Relaxed structures from a DFT study of an O vacancy near the interface of amorphous La2O3 on amorphous SiO2

They can include metastable forms and reference structures, such as a clean host or a free molecule. Learned potentials proposed many of the starting structures, and made any amorphous part.

A periodic cell (La72O247Si70, charge +1, net moment 1 μB), relaxed in HSE06:
389
Lattice="11 11 0 -11 11 0 0 0 26.0342" pbc="T T T"
O 1.279 5.536 0.046
La -5.891 10.407 0.066
La 4.877 10.476 0.124
Si 1.455 14.873 0.065
O 4.651 16.754 0.062
Si 1.248 3.961 0.203
O 0.938 8.255 0.249
O -5.262 8.101 0.258
O 5.602 8.134 0.285
O 0.931 19.174 0.336
La -9.592 11.867 0.444
La 1.365 11.824 0.458
O -3.516 10.714 0.633
O 7.41 10.905 0.589
La -2.345 3.097 0.737
O -0.997 11.453 0.83
O 9.99 11.46 0.817
La -2.125 13.975 0.789
O 0.169 14.264 0.832
O 2.644 3.391 0.883
La -0.73 6.599 0.902
O 2.77 14.336 0.908
La -0.659 17.415 0.908
O -7.79 10.612 1.02
O 0.049 3.371 1.123
O 2.976 10.307 1.143
La 2.753 7.235 1.41
La 2.826 18.021 1.361
O 6.193 14.264 1.475
O -5.441 14.513 1.763
O -2.265 5.125 2.132
O -2.156 15.855 2.251
O 5.317 10.735 2.445
La 7.255 9.117 2.478
O -5.453 10.631 2.488
O -1.678 18.984 2.456
O 0.96 17.11 2.601
O 0.752 6.211 2.654
O -1.35 8.52 2.657
La -3.667 9.029 2.672
La -4.463 16.568 2.739
La -4.615 5.325 2.778
O 1.223 11.902 2.825
O -2.485 13.039 2.842
O 4.224 6.085 2.928
O -9.622 11.717 2.926
O 8.714 13.198 2.885
O 4.024 16.717 2.947
La 3.173 4.059 3.233
O -8.049 8.343 3.283
La -0.891 11.084 3.296
La 10.149 11.152 3.289
La -7.672 10.551 3.374
La 6.532 12.608 3.43
La -4.735 12.768 3.366
La 2.536 15 3.417
O 2.571 8.351 3.456
La 3.088 10.649 3.529
La -0.808 4.036 3.833
O -4.599 7.472 4.088
O 6.441 7.638 4.081
O 7.959 10.506 4.122
La 0.304 7.705 4.285
O -7.045 13.229 4.318
La -0.1 18.373 4.282
La -1.663 14.897 4.384
O 6.32 14.894 4.381
O -4.17 15.189 4.435
O 1.38 3.834 4.649
O -2.923 10.098 4.625
O 3.345 13.121 4.588
O -0.545 1.767 4.983
La -7.034 7.15 4.965
O 0.682 10.123 5.014
O -0.917 12.694 5.016
O 0.761 14.904 4.982
O -0.27 20.537 5.048
La 4.127 7.415 5.058
O -0.796 5.683 5.531
La -9.292 12.693 5.481
O 3.806 5.14 5.63
O -4.457 12.656 5.611
O 3.497 15.977 5.625
O -1.681 17.103 5.63
O 6.457 12.464 5.742
La 1.257 12.697 5.681
O -8.048 10.568 5.853
O 3.583 9.967 5.988
O 1.634 18.33 5.994
La 7.728 8.278 6.083
La -3.61 8.423 6.212
La 5.112 14.321 6.238
O 1.832 7.453 6.257
La 8.643 11.974 6.307
La -5.564 14.586 6.259
La -2.53 11.873 6.442
La 1.614 5.149 6.718
O -5.801 8.132 6.924
La 1.242 20.48 6.932
O 5.612 7.931 7.011
La 1.596 16.156 6.98
La 1.583 9.601 7.071
O 1.746 2.738 7.547
O 7.609 10.227 7.5
O -2.135 2.967 7.623
O -2.221 14.028 7.572
La -2.019 5.476 7.699
O -3.623 10.227 7.696
La 5.179 10.35 7.711
O 1.804 13.704 7.731
O -2.081 7.812 7.834
La -6.211 10.413 7.79
O -0.318 11.218 7.811
O 10.601 11.185 7.87
O -4.781 4.839 7.963
La -2.181 16.506 8.021
O -2.179 18.789 8.118
O -4.657 15.809 8.171
O 5.182 12.813 8.335
O -5.89 12.904 8.258
O 0.037 5.089 8.52
O -8.29 9.918 8.643
O 3.019 5.285 8.843
O -0.014 16.041 8.762
O 2.797 16.942 8.824
O 2.891 10.673 8.855
La -0.265 2.454 8.964
La -6.098 6.739 9.018
La -0.285 13.558 9.044
La 4.995 6.622 9.054
La -1.596 9.758 9.153
La 9.291 9.784 9.206
La 7.095 13.968 9.213
La -7.73 13.832 9.334
La -3.893 13.762 9.3
La 3.248 12.954 9.513
O 5.113 9.019 9.831
O -5.892 9.135 9.809
O -2.531 4.71 10.05
O -2.036 12.273 10.033
O 8.964 12.338 10.095
O -2.513 15.433 10.243
La 1.227 5.798 10.403
O 0.356 8.73 10.461
La 1.192 17.274 10.489
O 1.21 3.505 10.619
O 0.188 19.452 10.596
O 1.338 13.644 10.731
La 2.678 9.449 10.865
La -8.188 9.761 10.887
O -8.325 12.14 10.867
O -4.904 6.647 11.144
O 3.181 7.147 11.135
O 6.162 6.56 11.182
O 3.142 18.316 11.313
O -2.426 9.757 11.376
O 8.431 9.758 11.43
O 4.091 14.597 11.432
O 6.496 13.325 11.496
O -6.757 14.718 11.474
O -4.435 13.238 11.618
La 6.351 8.794 11.746
La -4.623 8.89 11.677
O 3.6 11.591 11.84
La -2.977 5.396 12.067
La -2.322 12.138 12.231
La 8.496 12.155 12.237
La -2.947 16.29 12.207
Si 5.366 14.121 12.335
Si -5.579 14.062 12.4
La 2.016 2.486 12.517
O -6.196 10.47 12.477
O -0.332 6.238 12.553
La -0.704 8.717 12.642
O -0.402 17.202 12.674
La -0.767 19.732 12.715
La 4.285 5.977 12.787
La 2.122 13.563 12.779
La 4.288 17.117 12.811
O 0.023 1.459 13.008
O 5.983 15.452 13.008
O 1.911 4.966 13.086
O 1.525 9.605 13.057
O -9.514 9.721 13.088
O 0.146 12.438 13.147
O 1.882 15.994 13.111
O -2.189 3.392 13.176
O -4.975 15.34 13.179
Si 4.548 11.464 13.293
O -2.138 14.294 13.327
O -2.804 7.651 13.379
O -6.418 13.027 13.379
O -2.836 18.582 13.385
O 4.715 13.133 13.485
Si 0.566 5.585 13.742
Si -6.292 11.429 13.742
Si 0.544 16.568 13.827
O 5.673 7.62 13.892
O -5.309 7.74 13.872
O -1.437 10.656 13.996
O 9.512 10.682 13.99
O 6.004 11.09 14.271
Si -0.413 0.794 14.427
O 3.307 11.175 14.362
Si 2.078 10.127 14.474
Si -9.001 10.2 14.525
O -7.706 11.188 14.503
Si -0.342 11.718 14.518
O -0.283 4.508 14.617
Si 7.114 7.705 14.627
Si -3.871 7.781 14.601
Si -1.581 3.511 14.655
O -4.957 11.31 14.678
O -0.205 15.417 14.706
O 0.998 6.797 14.791
Si -1.508 14.421 14.798
O 0.944 17.783 14.885
O -1.103 2.061 15.23
O -10.161 11.113 15.237
O 2.618 8.808 15.269
O 0.896 10.948 15.27
O 3.535 6.234 15.369
O -8.559 8.882 15.376
O 7.309 9.11 15.412
O -1.015 12.97 15.369
O 3.5 17.352 15.397
O -3.678 9.157 15.455
O -2.753 4.116 15.62
O -3.606 6.596 15.676
Si 2.267 7.292 15.658
Si 6.587 10.53 15.695
O -3.559 17.535 15.712
Si 2.195 18.342 15.741
O -2.654 15.068 15.772
Si -4.315 10.54 15.96
O 5.614 15.77 16.127
O -5.313 15.712 16.21
Si -3.786 5.142 16.321
Si -3.722 16.103 16.422
O 7.658 11.507 16.47
Si 4.26 5.354 16.593
Si 4.208 16.409 16.579
O -3.186 11.449 16.689
O 5.397 10.278 16.776
O 3.071 15.308 16.933
O 3.164 4.231 16.978
O -5.514 10.304 17.016
O 2.082 7.281 17.264
O 2.063 18.289 17.355
O 0.979 2.845 17.673
O 4.477 6.406 17.8
Si 8.207 12.162 17.845
O 0.885 13.957 17.767
O 4.459 17.396 17.833
O -1.175 1.337 17.943
O -3.431 5.167 17.91
O -3.402 16.159 18.026
Si -2.745 12.175 18.061
O 7.52 13.606 18.115
Si 2.368 3.491 18.178
O -1.142 12.363 18.208
O -3.469 13.61 18.244
Si 2.329 14.558 18.167
Si 3.319 7.43 18.319
Si 5.157 9.896 18.32
O 3.885 8.916 18.404
Si 3.317 18.412 18.397
O -7.121 8.901 18.488
Si -5.858 9.886 18.528
Si -0.295 2.516 18.625
O 3.333 13.373 18.582
O -1.244 3.828 18.743
O -7.646 13.327 18.693
Si -2.859 3.941 18.801
Si -0.28 13.582 18.838
O 6.466 9.162 18.985
Si -2.916 14.944 18.987
O 7.826 11.305 19.15
O -1.298 14.828 19.073
O -4.555 9.144 19.186
O 4.802 11.24 19.154
O -3.223 11.342 19.342
O 1.933 4.525 19.357
O -6.267 11.188 19.399
O 1.964 15.568 19.384
Si 3.757 12.313 19.72
O 2.823 6.957 19.753
Si 7.572 9.926 19.906
Si -7.318 12.3 19.891
O 2.887 17.94 19.852
O 0.254 2.147 20.112
Si -3.433 9.934 20.056
O -1.975 9.248 20.243
O 9.019 9.229 20.185
O -3.282 4.083 20.349
O 2.447 11.536 20.262
O 0.409 13.199 20.262
O -8.663 11.572 20.406
Si 2.493 5.555 20.466
O -3.498 15.046 20.499
Si 2.489 16.546 20.553
O 4.432 13.188 20.909
O 3.857 4.87 20.999
Si 0.961 1.08 21.11
Si 1.14 12.01 21.098
O -6.694 13.198 21.094
O 0.325 8.237 21.157
O 0.059 10.827 21.166
O 3.784 15.81 21.156
O 0.339 19.278 21.184
O -0.072 21.859 21.226
Si -0.741 9.44 21.3
O 6.847 10.2 21.321
Si -0.796 20.426 21.299
O -4.142 10.222 21.474
O 1.491 5.965 21.68
O 1.444 16.977 21.721
Si 4.443 14.513 21.827
Si -3.485 3.853 21.925
Si -6.727 14.602 21.89
Si -3.687 14.852 22.09
Si 1.353 7.518 22.186
O 2.877 8.122 22.17
O 5.932 14.899 22.249
Si 1.319 18.529 22.24
O 2.859 19.096 22.265
O 8.071 13.409 22.439
O 1.389 1.737 22.534
O 1.707 12.511 22.534
O -5.263 14.874 22.499
O -3.119 13.43 22.649
O -1.442 9.444 22.743
O -1.507 20.334 22.73
O -2.804 5.034 22.775
Si 6.3 10.165 22.81
Si -4.692 10.091 22.946
O -3.007 16.066 22.889
O 4.744 9.762 22.962
O 3.246 3.542 23.142
O -6.232 9.653 23.142
O 3.652 14.209 23.21
Si 3.881 8.449 23.375
Si -7.138 8.341 23.488
O 6.403 11.622 23.501
O 0.847 7.813 23.688
O 7.121 9.11 23.717
O -4.663 11.519 23.717
O 0.793 18.797 23.743
Si 2.243 2.385 23.764
O 4.92 7.286 23.785
O -3.799 9.034 23.777
Si 7.576 12.714 23.829
Si 2.551 13.123 23.779
O -6.114 7.156 23.854
Si -2.208 8.721 23.933
O -1.957 7.151 23.988
Si 8.683 8.742 23.96
Si -3.525 12.662 24.027
O -2.139 18.165 24.144
Si -2.64 5.694 24.24
Si -2.821 16.71 24.361
O -2.23 11.886 24.639
O 8.8 11.941 24.576
O 3.044 8.765 24.739
O 0.955 10.394 24.688
O -7.778 12.539 24.72
O 1.494 13.974 24.683
O 1.173 3.099 24.785
O -10.008 10.34 24.788
O 3.417 12.258 24.84
O 6.987 13.788 24.846
O -7.976 8.63 24.854
Si 1.345 8.881 24.866
O -4.079 5.989 24.957
Si 1.327 19.813 24.956
O -4.265 16.944 25.109
O -4.115 13.623 25.158
O -1.737 4.933 25.291
Si -5.428 6.821 25.314
Si 5.402 6.884 25.305
O -1.739 9.319 25.357
O 9.152 9.397 25.352
O -1.897 15.906 25.36
La 4.889 14.483 25.722
La -6.282 14.586 25.698
O 4.333 5.87 25.946
Si -2.112 10.815 25.906
Si 8.84 10.913 25.878
O 1.442 16.444 25.924

A periodic cell (La72O247Si70), relaxed in HSE06:
389
Lattice="11 11 0 -11 11 0 0 0 26.0342" pbc="T T T"
La -6.035 10.469 0.009
O 4.579 16.782 0.018
Si 1.358 3.875 0.072
La 4.88 10.501 0.067
Si 1.383 14.852 0.083
O 5.623 8.145 0.25
O -5.306 8.128 0.258
O 0.969 8.218 0.256
O 0.976 19.17 0.328
O -3.579 10.754 0.534
La -9.658 11.841 0.479
La 1.321 11.837 0.48
O 7.402 10.827 0.571
La -2.258 3.033 0.817
O 2.74 3.353 0.827
O -1.033 11.402 0.836
La -2.259 13.978 0.785
O 0.142 3.218 0.914
La -0.619 6.495 0.887
O 9.964 11.417 0.855
O 0.118 14.217 0.864
O 2.735 14.316 0.876
La -0.665 17.438 0.904
O 2.99 10.395 1.113
O -7.901 10.518 1.052
La 2.873 7.288 1.398
La 2.816 18.005 1.412
O -4.961 14.433 1.541
O 6.162 14.329 1.55
O -2.131 4.986 2.249
O -2.134 15.879 2.238
O -5.536 10.698 2.416
O 5.36 10.703 2.394
O -1.51 8.32 2.536
La 7.198 9.063 2.48
O -1.668 19.068 2.476
O 1.025 6.307 2.565
La -3.768 9.054 2.57
O 0.926 17.173 2.605
La -4.516 5.388 2.789
O -2.498 12.992 2.849
La -4.443 16.468 2.753
O 4.194 5.885 2.893
O 1.255 11.89 2.935
O 8.631 13.074 2.913
O -9.731 11.688 2.95
O 4.106 16.676 2.958
La 2.749 4.117 3.236
O -8.027 8.334 3.321
La -0.938 10.983 3.298
La 10.058 11.066 3.324
La -4.763 12.763 3.338
O 2.983 8.444 3.4
La -7.73 10.58 3.391
La 6.368 12.611 3.425
La 2.696 14.831 3.387
La 3.173 10.726 3.491
O -4.638 7.513 4.051
O 6.42 7.553 4.074
O 4.039 13.175 4.099
O -7.247 13.263 4.14
La 0.048 7.516 4.246
La -1.422 3.899 4.287
O 7.849 10.327 4.302
La -1.475 14.808 4.279
La -0.104 18.405 4.272
O -4.082 4.148 4.535
O -3.016 10.114 4.53
O -4.14 15.13 4.465
O 0.994 3.879 4.729
O 0.316 9.751 4.877
O 0.908 14.656 4.889
La -7.043 7.114 4.972
La 4.068 7.21 4.966
O -0.939 12.57 5.035
O -0.197 20.566 5.024
O -0.686 1.66 5.051
La 1.578 1.705 5.462
O 3.594 4.993 5.575
O -4.654 12.562 5.602
O 3.508 15.881 5.614
O -1.185 16.745 5.645
O -1.106 5.845 5.653
O 6.486 12.58 5.725
La 1.171 12.485 5.822
O -8.12 10.657 5.894
O 1.763 7.328 5.989
O 1.678 18.339 6.008
La 7.439 8.565 6.084
La -3.625 8.44 6.16
O 2.945 10.765 6.171
La 5.346 14.509 6.196
La -5.669 14.569 6.206
La -2.651 11.916 6.404
La 8.561 11.944 6.403
La 1.466 5.144 6.752
La 1.395 16.116 6.772
O -5.814 8.13 6.898
O 5.306 8.243 6.883
La 1.321 9.36 7.022
La 1.184 20.484 6.95
O 1.641 2.745 7.565
O -2.184 3.028 7.574
O -3.715 10.267 7.636
O 7.347 10.346 7.613
O -2.261 14.012 7.574
O -0.345 11.146 7.748
O 1.491 13.772 7.705
La -6.241 10.426 7.756
La 4.879 10.5 7.817
La -2.283 16.569 7.831
La -2.176 5.58 7.854
O -2.164 7.902 7.919
O 10.51 11.152 7.906
O -2.237 18.885 7.868
O -4.751 4.91 8.025
O -4.687 15.81 7.983
O -5.972 12.943 8.25
O 5.025 12.992 8.289
O -0.058 5.148 8.583
O 2.924 9.08 8.625
O -8.3 9.792 8.626
O -0.129 16.178 8.613
O 2.871 16.376 8.819
O 2.887 5.37 8.855
La -0.336 2.522 8.987
La -6.213 6.748 9.061
La 4.596 7.056 9.102
La -0.431 13.735 9.131
La 9.216 9.761 9.232
La -1.714 9.862 9.183
La -3.987 13.887 9.237
La 7.064 13.91 9.228
La -7.79 13.892 9.32
La 3.176 13.946 9.32
O -5.917 9.114 9.805
O 5.242 9.32 9.902
O -2.557 4.625 10.11
O -2.115 12.325 10.057
O 8.896 12.375 10.08
O -2.527 15.529 10.146
La 1.166 5.844 10.441
O 0.154 8.884 10.522
La 1.13 16.996 10.45
O 1.147 3.538 10.63
O 0.049 19.578 10.571
O 2.573 12.086 10.733
O 1.164 14.609 10.689
La 2.444 9.684 10.781
O -8.385 12.151 10.817
La -8.259 9.737 10.851
O -4.96 6.584 11.127
O 6.007 6.671 11.14
O 3.113 7.269 11.117
O 3.116 18.215 11.115
O -2.574 9.819 11.43
O 8.423 9.824 11.472
O 6.556 13.482 11.529
O -6.865 14.76 11.486
O 4.14 14.778 11.464
O -4.506 13.356 11.561
La -4.693 8.851 11.686
La 6.316 8.921 11.784
La -3.053 5.328 12.117
La -3.031 16.354 12.116
La -2.478 12.159 12.237
La 8.517 12.177 12.252
O -6.229 10.493 12.447
Si -5.651 14.137 12.38
Si 5.358 14.161 12.368
La 1.996 2.511 12.496
La 2.051 13.488 12.486
O -0.363 6.27 12.603
O -0.345 17.227 12.638
La 4.24 6.089 12.75
La -0.799 8.755 12.665
La -0.755 19.736 12.683
La 4.204 17.078 12.781
O 0.02 1.473 13.036
O 0.032 12.472 12.988
O 1.891 5.018 13.091
O 1.465 9.607 13.063
O -9.482 9.706 13.082
O -5.04 15.421 13.141
O -2.187 14.384 13.248
O 5.923 15.437 13.179
O 1.922 15.98 13.183
O -2.179 3.386 13.251
O 4.604 13.022 13.275
O -2.864 7.58 13.357
O -6.431 13.057 13.362
O -2.855 18.574 13.37
Si 4.848 11.355 13.503
Si -6.301 11.454 13.711
Si 0.555 5.621 13.777
Si 0.566 16.585 13.819
O -5.359 7.692 13.887
O 5.648 7.672 13.92
O -1.457 10.691 13.998
O 9.502 10.709 14.014
O 3.349 11.139 14.236
Si 2.069 10.171 14.437
Si -0.363 11.793 14.416
Si -0.406 0.796 14.456
Si -8.977 10.193 14.52
O -7.697 11.205 14.501
Si -3.912 7.737 14.594
Si 7.105 7.734 14.615
O -4.936 11.328 14.615
Si -1.547 3.513 14.718
O -0.258 4.517 14.657
O 6.072 11.399 14.67
Si -1.552 14.493 14.718
O -0.267 15.496 14.695
O 0.979 6.823 14.847
O 0.967 17.806 14.881
O -10.148 11.089 15.236
O 0.93 11.113 15.162
O -1.056 2.066 15.294
O 2.546 8.883 15.319
O -1.047 13.036 15.264
O 3.521 6.315 15.384
O -8.507 8.881 15.366
O -3.674 9.15 15.377
O 7.321 9.156 15.372
O 3.522 17.337 15.418
O -2.707 4.127 15.692
O -3.611 6.599 15.716
Si 2.243 7.353 15.697
O -2.714 15.09 15.704
O -3.576 17.589 15.728
Si 2.223 18.343 15.738
Si -4.314 10.526 15.892
Si 6.696 10.546 15.891
O -5.336 15.753 16.185
O 5.654 15.752 16.203
Si -3.754 5.145 16.382
Si -3.742 16.134 16.386
Si 4.249 5.409 16.578
Si 4.238 16.404 16.6
O -3.205 11.42 16.667
O 7.833 11.399 16.677
O -5.541 10.245 16.907
O 5.492 10.233 16.929
O 3.143 4.291 16.961
O 3.118 15.294 16.966
O 2.097 7.334 17.312
O 2.081 18.31 17.353
O 0.997 2.874 17.727
O 4.49 6.429 17.808
O 0.973 13.882 17.751
O 4.477 17.404 17.848
O -3.38 5.165 17.973
Si -2.719 12.157 18.018
Si 8.307 12.152 18.014
O -3.385 16.158 17.981
O -1.085 1.334 18.11
O -1.111 12.339 18.12
Si 2.406 3.515 18.172
O -3.43 13.598 18.2
O 7.598 13.597 18.187
Si 2.389 14.522 18.185
Si 3.339 7.436 18.366
Si -5.815 9.866 18.445
Si 3.328 18.415 18.399
O -7.089 8.897 18.514
O 3.918 8.912 18.518
Si 5.202 9.874 18.461
O -7.574 13.35 18.616
O 3.415 13.361 18.624
Si -0.223 2.546 18.746
Si -0.242 13.543 18.772
O -1.203 3.835 18.89
Si -2.823 3.946 18.884
O -1.231 14.822 18.938
Si -2.85 14.941 18.907
O -4.479 9.142 19.054
O 6.518 9.15 19.112
O -6.167 11.206 19.281
O 4.845 11.222 19.281
O -3.155 11.337 19.326
O 7.878 11.339 19.328
O 1.992 4.51 19.39
O 1.985 15.52 19.404
O 2.866 6.926 19.795
Si -7.229 12.297 19.788
Si 3.78 12.306 19.788
O 2.869 17.925 19.84
Si -3.387 9.904 19.986
Si 7.624 9.926 20.014
O 0.378 2.17 20.211
O -1.93 9.217 20.19
O 9.063 9.207 20.236
O 0.375 13.163 20.23
O -8.567 11.537 20.278
O 2.444 11.54 20.276
O -3.31 4.07 20.419
O -3.365 15.066 20.435
Si 2.535 5.53 20.515
Si 2.515 16.525 20.549
O -6.597 13.174 20.998
O 4.417 13.178 20.997
O 3.881 4.837 21.07
O 0.351 8.209 21.143
Si -9.895 12.011 21.089
Si 1.123 12.006 21.097
O 3.841 15.821 21.131
O 0.068 10.799 21.176
O 0.352 19.218 21.204
O 0.048 21.806 21.182
Si -0.724 9.405 21.28
Si -0.731 20.409 21.323
O -4.138 10.117 21.39
O 6.898 10.205 21.419
O 1.524 5.95 21.717
O 1.488 16.938 21.741
Si -6.603 14.538 21.858
Si 4.424 14.528 21.877
Si -3.51 3.831 21.996
Si -3.55 14.833 22.016
Si 1.37 7.511 22.195
O 2.885 8.137 22.178
O 2.882 19.088 22.238
O 5.91 14.876 22.345
Si 1.354 18.491 22.251
O -5.127 14.851 22.39
O -9.367 12.547 22.521
O 1.674 12.538 22.526
O -2.978 13.396 22.529
O 8.041 13.385 22.507
O -1.444 9.379 22.711
O -2.827 5.011 22.842
O -2.887 16.035 22.847
O -1.442 20.386 22.76
Si -4.659 10.067 22.881
Si 6.332 10.137 22.892
O 4.773 9.744 23.022
O -6.212 9.672 23.084
O 3.567 14.285 23.23
O -7.523 14.354 23.176
Si 3.887 8.433 23.391
Si -7.113 8.365 23.452
O -4.577 11.522 23.577
O 6.404 11.582 23.611
O 0.853 7.817 23.69
O -3.798 9.001 23.73
O 7.173 9.06 23.749
O -6.094 7.18 23.83
O 4.915 7.257 23.771
Si -8.542 13.193 23.765
Si 2.5 13.154 23.788
O 0.844 18.778 23.752
Si -2.212 8.692 23.924
Si -3.435 12.651 23.908
Si 7.58 12.686 23.908
O -1.96 7.122 24.029
Si -2.251 19.723 23.96
O -2.038 18.144 24.072
Si -2.669 5.683 24.302
Si -2.742 16.7 24.314
O -2.176 11.879 24.591
O 8.822 11.896 24.602
O 1.361 2.971 24.687
O 0.961 10.384 24.713
O 1.411 13.957 24.694
O -7.942 8.692 24.814
O 3.052 8.751 24.755
O -10.026 10.336 24.777
O -7.608 12.345 24.766
O 3.393 12.287 24.819
Si 1.351 8.871 24.881
O 7.003 13.743 24.947
O -4.108 5.995 25.013
O -4.046 13.665 24.973
O -4.194 16.983 25.02
Si 1.359 19.822 24.953
Si -5.463 6.849 25.315
Si 5.463 6.883 25.276
O -1.755 9.321 25.331
O -1.78 4.914 25.358
O 9.196 9.345 25.374
O -1.861 15.907 25.357
La -6.155 14.585 25.686
La 4.889 14.515 25.767
Si -2.14 10.815 25.87
Si 8.842 10.855 25.895
O 1.326 5.448 25.956
O 4.44 5.85 25.957
O 1.379 16.425 25.957
